Simulation summary

Ti$_{3}$K$_{4}$O$_{6}$F$_{4}$ [Fmm2] by r2SCAN+rVV10 → elastic shear modulus 38.3 GPa, tensile modulus 98.8 GPa
CeLi$_{2}$N$_{2}$ [P$\bar{3}$m1] by r²SCAN → elastic shear modulus 68 GPa
Mg3MoO6 [R3] by r2SCAN+U → elastic shear modulus 79.8 GPa, tensile modulus 203 GPa
Na$_{3}$H$_{3}$O$_{2}$ [Cm] by r²SCAN → elastic shear modulus 20.8 GPa, tensile modulus 51.5 GPa
TbSc4S5 [R-3m] by r²SCAN → elastic shear modulus 62 GPa, tensile modulus 156 GPa
Na$_{2}$Sr$_{2}$Ti$_{4}$VSi$_{2}$O$_{20}$P [Pc] by r²SCAN → elastic shear modulus 45 GPa, tensile modulus 110 GPa
CsCl2F [P4/mmm] by r2SCAN+rVV10 → elastic shear modulus 6.7 GPa, tensile modulus 18.2 GPa
TcScC$_{2}$ [P6$_{3}$/mmc] by r²SCAN → elastic shear modulus 178 GPa, tensile modulus 437 GPa